First-principles data

PBEsol on r2SCAN geometries gives the recoil ejection of OH from the surface of α-quartz SiO2(10-10) with 7.6 vicinal silanols per nm² (T = 0 K, supercell area 1.31 nm², outward normal recoil of the whole OH species, with its O atom 0.01 Å deeper than the topmost atom and 1 O–Si bond to the surface) (remark: not checked against measurements) a ΔE for removal of neutral OH to infinity (all atoms frozen) of 6.72 eV.

HSE06 predicts that K on Ga's site in wurtzite GaN (P63mc) (in its lowest form at each charge) (remark: not checked against measurements) has a CTL (-1/-2) referenced to the valence band edge, cell volume changed hydrostatically by -1.5% of 1.636 eV, a CTL (-1/-2) referenced to the valence band edge, cell volume changed hydrostatically by +1.5% of 1.612 eV, an ε(-1/-2) − E_VBM at -2% biaxial (001) strain of 1.594 eV, an ε(-1/-2) − E_VBM at +2% biaxial (001) strain of 1.488 eV, a (-1/-2) charge transition level above the VBM at -1% strain under uniaxial stress along [100], most favorable defect orientation of 1.593 eV and a (-1/-2) charge transition level above the VBM at +1% strain under uniaxial stress along [100], most favorable defect orientation of 1.594 eV.

optB88-vdW//rev-vdW-DF2 gives *CH₂NH → *CH₂ + *NH on the Si-terminated (110) facet of Mo₅Si₃ (remark: not checked against measurements) a ΔE_rxn (species adsorbed separately) of -0.45 eV.

r2SCAN+rVV10 predicts that the reaction MoO2Cl* + H2 → MoHO2* + HCl on O-MoO₂Cl*-bearing amorphous Ta₂O₅ surface with 4.7 OH per nm², made by O-H* + MoO₂Cl₂ → O-MoO₂Cl* + HCl (supercell area of 1.27 nm²) (remark: one patch of a glass that a learned potential made; the precursor's own reaction is doubtful; the reference surface relaxed to a lower form; the slab has a lower form) has a Bader net atomic charge of the reacting Mo at the saddle point of 2.58 e and a Bader net atomic charge of the reacting Cl at the saddle point of -0.53 e.

transition-state theory on ωB97M(2)//PBE0-D3(BJ) predicts that the gas-phase reaction Ti(iPr)(OMe)3 → TiH(OMe)3 + propene (remark: not checked against measurements) has a log10 k∞ (s⁻¹) at 200 °C of -4.0, a log10 k∞ (s⁻¹) at 300 °C of -1.1 and a log10 k∞ (s⁻¹) at 400 °C of 1.1.

r2SCAN+rVV10 gives Pca21-phase HfO₂ in which Zr fills adjacent cation planes normal to b in turn, on 50% of the cation sites (Hf₁₆Zr₁₆O₆₄ cell at its equilibrium lattice parameters) a mean net Bader charge of Zr of 2.69 e, a mean net Bader charge of Hf of 2.73 e and a mean net Bader charge of O of -1.36 e.

r2SCAN gives an extra Cu atom in porous organosilicate glass (SiCOH) with two methyl groups to three Si (charge -1, Fermi level at mid-gap, mean over cells' lowest sites) (remark: not checked against measurements; the glass is a bond-switching model) a dissolution energy relative to bulk Cu of 4.12 eV and an insertion energy relative to an isolated Cu atom of 0.22 eV.

B2GP-PLYP-D3(BJ)//ωB97X-D3(BJ) gives the gas-phase dissociative ionization e⁻ + Ti(NMe2)(OH)3 → Ti(NMe2)(OH)2⁺ + OH + 2 e⁻ (remark: not checked against measurements) a thermodynamic energy threshold E_thr at 0 K of 11.01 eV.

PBEsol ΔSCF on r2SCAN+rVV10 geometries gives a surface Mo atom (bonded to 2 O and 10 Mo, and to Zn of the adsorbate; 1.1 Å below the adsorbate-free surface's top heavy atom) beside reacted ZnEt2 (split into C2H5Zn (on Mo) and C2H5 (on Mo)) on Mo(110)-(2×1)-O (θ = 1/2, 3-fold hollow sites) (θ = 0.89 nm⁻²) (remark: its lab check passed, but had no case like this; other products may be lower) an EB(Mo 3d5/2) (EF = 0, calibrated to one experimental line) of 228.18 eV and a binding energy offset of the molybdenum 3d5/2 photoemission peak from the substrate's own peak of 0.28 eV.

HSE06 predicts that rock-salt columbium carbide (Fm3̄m) (r2SCAN-relaxed structure) has a ⟨vF⟩ of 9.94 ×10⁵ m/s.

r2SCAN+rVV10 predicts that Zn lattice-matched in-plane to an Hf(0001) substrate (remark: this method missed its lab check on wetting; the slab's magnetism may be an artefact) has a ΔE per atom for adding monolayer 1 from unstrained bulk metal (< 0 for wetting) of -0.24 eV, a differential formation energy per atom of monolayer 2 (reference: unstrained bulk metal) of 0.03 eV, a differential formation energy per atom of monolayer 3 (reference: unstrained bulk metal) of 0.04 eV, a change in surface energy on adding the first monolayer, relative to the bulk metal of -0.44 J/m², a first-layer binding energy per atom with respect to isolated gas-phase atoms (positive if bound) of 1.93 eV and an E_buried − E_overlayer per film atom, for the first monolayer under the top substrate layer of 0.38 eV.

HSE06 on r2SCAN geometries predicts that a Zn atom (neighbours O at 1.96, 1.99, 2.00, 2.08 and 2.19 Å; nearest metal Ga at 2.79 Å; 4.41 Å from the defect) at interstitial H (charge 0; as H on metal; nearest metals Zn at 1.7 Å, Zn at 1.8 Å, Zn at 2.1 Å, Ga at 3.3 Å and Ga at 3.5 Å) in a-GaZnO (Ga:Zn = 2:1) (remark: a learned potential made the glass; the isotropic part lacks core polarization; this form is never the stable one in HSE06) has a ⁶⁷Zn Fermi contact coupling constant of -26.5 MHz, a ⁶⁷Zn hyperfine coupling Axx (smallest-magnitude principal value) of -22.7 MHz, a ⁶⁷Zn hyperfine tensor eigenvalue of second-largest magnitude of -23.6 MHz and a ⁶⁷Zn hyperfine principal value (largest in magnitude) of -33.1 MHz.

BEEF-vdW on rev-vdW-DF2 geometries gives an ordered monolayer of the alcohol C8H18O (R-OH → RO* + H*, R = octyl, H* on a surface anion) on clean (001) surface of monoclinic WO₃ (remark: not checked against measurements; a small difference, which magnifies errors; at one density or more, protons moved, so the layer isn't quite the equation's product) a reaction energy per additional molecule as coverage goes from 1.84 to 3.69 nm⁻² (negative if favourable) of -1.3 eV.

PBE0-D3(BJ) on r2SCAN+rVV10 geometries predicts that the reaction Si-C + HF → Si-F + H-C of one molecule with one Si-C bond in hydrogenated amorphous silicon carbide (SiC:H) with 42% H (modelled as Si40C44H60) (at one 1.9 Å bond picked for a low transition state, with the attacked Si bonded to 4 C, and the leaving C to 4 Si at angles of 84°, 104° and 136° to the bond) (remark: the same calculation in r2SCAN+rVV10 missed its lab check on reaction energies; the glass is a bond-switching model) has a product-state energy with the free molecule plus empty glass as the zero of energy (negative = more stable) of -1.01 eV.

r2SCAN-D4//ωB97X-D3(BJ) predicts that the gas-phase dissociation Ru(allyl)Br → Ru(allyl) + Br (remark: not checked against measurements) has a bond dissociation energy at 0 K of 3.84 eV.

r2SCAN+rVV10 gives the reaction Si-Si + H2O → Si-OH + H-Si of one molecule with one Si-Si bond in amorphous SiO_x network with stoichiometry x = 1.5 (represented by Si₄₄O₆₆) (at one 2.41 Å bond picked for a low transition state, with the attacked Si bonded to 2 O and 2 Si, and the leaving Si to 4 Si at angles of 97°, 118° and 121° to the bond) (remark: barely checked against measurements; the glass is a bond-switching model; probably about 0.2 eV too low, to judge by coupled cluster on molecules) a transition-state energy relative to the gas-phase molecule and pristine glass of 1.12 eV and a barrier height from the molecule's lowest-energy configuration adjacent to the bond of 1.22 eV.